compound	symmetry	functional	lowest optical phonon at the zone centre (negative if imaginary) [cm⁻¹]
intermetallic BaPdIn	C2/m	PET-OMat-S (machine-learned potential)	44.61